Calculated properties

Task: estimate the DFT-PBEsol result for TaTiSi₄(010) surface (Amm2, #38) (3.5 Å thin film).
Answer: workfunction 4.7 eV

Task: estimate the DFT-PBE result for a neutral C interstitial in TaSiC2 (P3m1) (36-atom cell).
Answer: maximum host-atom displacement 0.338 Å

Q: What does revPBE give for CuNi(100) surface (C2/m, #12) (12.1 Å thin film)?
A: The workfunction is 4.8 eV.

Task: estimate the DFT-PBEsol result for Ni₃Hf₂Si₄ (Cmce, #64).
Answer: electronic DOS in a window of about ±0.4 eV centered on the Fermi energy 0.388 states/eV per atom

Q: What does DFT-PBE give for NiCoSi₂(100) surface (P2₁, #4) (8.9 Å thin film)?
A: The electronic DOS in a window of about ±0.2 eV centered on the Fermi energy is 0.602 states/eV per atom.

Q: What does SCAN give for ordered TiTe₀.₂₅S₀.₇₅ (P-6m2, #187)?
A: The electronic DOS in a window of about ±0.4 eV centered on the Fermi energy is 0.651 states/eV per atom.

Q: What does DFT-r2SCAN give for ordered Mg₀.₇₅Zn₀.₂₅Se (Cmmm, #65)?
A: The lattice parameter a is 7.671 Å, the b is 10.89 Å, the lattice parameter c is 3.835 Å, the crystal density is 4.709 g/cm^3, the ⟨dNN⟩ is 2.698 Å and the avg. distance from Se to its 6 NNs is 2.716 Å.

Q: What does DFT (LDA) give for wurtzite aluminium phosphide(11-20) surface (P6₃mc, #186) (9.7 Å thin film)?
A: The calculated Eg^dir is 1.999 eV.
As measured, bulk AlP (F-43m) has a smallest direct gap of 3.62 eV.

Q: What does DFT (LDA) give for MgSiAsP (I2₁2₁2₁, #24)?
A: The V/N is 22 Å³/atom.

Task: estimate the DFT-PBEsol result for zirconium monosulfide(10-10) surface (P6₃/mmc, #194) (8.7 Å thin film).
Answer: γ_surf 1.4 J m-2

Task: estimate the DFT-PBEsol result for Ag substituting for Cd (3-fold site) in KCd4P3 (R-3m) (under -3% of biaxial strain in the (0001) plane, 25% Ag).
Answer: lattice parameter a 4.199 Å, lattice parameter c 36.14 Å, ⟨d⟩ from the doped site to its 3 NNs 2.442 Å and per-atom volume change ΔV/V0 0.604 %

Task: estimate the DFT-r2SCAN result for the (001) surface of rock-salt MgS (Fm-3m) (12.9 Å film).
Answer: electron affinity χ 2.3 eV